Simulation summary

| compound | symmetry | functional | result |
|---|---|---|---|
| tetragonal Ca2Pt4Ga3Al | P-4m2 | DFT (r2SCAN) | nearest neighbours (Pt–Ga) 2.50 Å; nearest neighbours (Pt–Al) 2.53 Å; nearest neighbours (Ca–Ga) 3.17 Å |
| monoclinic SrCa2MgF8 | P2/m | DFT (r2SCAN) | energy above hull 81 meV/atom; cohesive energy 5.29 eV/atom; density 3.58 g/cm³ |
| rhombohedral LaWN3 | R3c | DFT (r2SCAN) | hole mass (in the ab plane) 1.4 m_e; hole mass (along c) 1.4 m_e |
| rhombohedral Ba2Pt6SnB | R-3m | DFT (r2SCAN) | reflectance (450 nm) 49 %; reflectance (550 nm) 55 %; reflectance (633 nm) 55 %; reflectance (650 nm) 55 % |
| triclinic Na4P4O12·4H2O | - | DFT (r2SCAN) | hole mass (at 15° from [1−10]) 11 m_e; hole mass (at 19° from [110]) 29 m_e |
| orthorhombic CaLaAgSi3 | Fmmm | DFT (r2SCAN) | bulk modulus 78 GPa |
| trigonal Rb2AgRhBr6 | P-3m1 | r²SCAN+rVV10 | electron mass (in the ab plane) 0.73 m_e; electron mass (along c) 5.9 m_e |
| MgZnPo2 | I-42d | r²SCAN shifted to the HSE06 gap with spin–orbit coupling | refractive index at long wavelengths 3.15; electronic permittivity 9.90; refractive index at 589 nm 3.44; birefringence at long wavelengths 0.032; birefringence at 589 nm 0.018; onset of direct absorption at 1 per μm 0.46 eV |